Computed values

With DFT-PBEsol, we obtain for ScInGaN3 [P3m1] an effective mass of electrons of 0.37 m_0.
Calculations on RbO3Br [R3m] (+1% biaxial strain in the (0001) plane) with WC yield an energy relative to the unstrained structure of 0.431 meV atom⁻¹ and a ⟨σ∥⟩ (tension positive) of 0.407 GPa.
Calculations on Cd2SSe [P-4m2] (-2.4% biaxial strain in the (001) plane, other dimensions held) with revTPSS yield a theoretical min. direct gap of 0.969 eV.
Calculations on ZnHgSe2 [P-4m2] with DFT-PBEsol yield a volume per atom of 26 Å³ per atom.
Calculations on rock-salt MgS [Fm-3m] with HSE06@PBE yield a theoretical VBM–CBM gap of 3.9 eV.
With DFT (LDA), we obtain for antifluorite Na2Te (-1% uniaxial strain along [001]) a theoretical min. direct gap of 1.942 eV.
With DFT-PBE, we obtain for rock-salt HfC [Fm-3m] a volume per atom of 13 Å³ per atom.
With SevenNet-0 (machine-learned potential), we obtain for ordered Ta0.5Nb0.5C [P-3m1] a volume per atom of 12 Å³ per atom.